formula, symmetry, system, method, remark, "⟨dNN⟩ (Cd site, 3-fold coordination) [Å]"
Sn2PbCdS3Se, Pm, -, PBEsol, -, 2.676
CdSnS2, Pm, at the lattice parameters of SnGeS2, r2SCAN+rVV10, doubtful: two programs disagree under rVV10, 2.616